Computed values

compound, space group, functional, PDOS(E_F) of yttrium 4d orbitals per eV per atom of Y, PDOS(E_F) of cobalt 3d orbitals per eV per atom of Co
Y2Co, "Pnma, no. 62", r2SCAN meta-GGA, 0.95, 0.76